Task: estimate the HSE06 result for ZnCoTeO6 [P-31c].
Answer: theoretical band gap 2.61 eV